InGa2Al2Sb5 (I-4m2) by r2SCAN+D3(BJ)-ATM+SOC -> orientationally averaged effective hole mass (harmonic average) 0.096 mₑ